Simulation summary

[rVV10] monoclinic bismuth gallium selenide BiGa3Se6 in Pm, #6: mean atomic volume = 26.8 Å^3/atom
[r2SCAN+SOC] tetragonal Nb2NiAl8 intermetallic in P4/mmm, #123: mean atomic volume = 15.5 Å^3/atom